DFT results

[hybrid DFT (HSE06)] zinc-blende GaAs in F-43m, Ga_As: total magnetic moment in charge state -1 = 1 μB, total magnetic moment in charge state -2 = 0 μB